NaNbO2 (space group P-6m2)
functional: RPA@r2SCAN
formation energy: -2.36 eV/atom

Ba2NiF6 (space group I4/mmm)
functional: mBEEF
remark: doubtful: it includes the strain energy of another functional's geometry
formation energy: -3.55 eV/atom